r²SCAN predicts that orthorhombic intermetallic Ti6Nb2VZn3 [No. 65] (ε_biax = -1.2% in the (001) plane) has a maximum distance from V to its first-shell neighbors of 3.156 Å and a strain along the (001) plane normal of 1.648 %.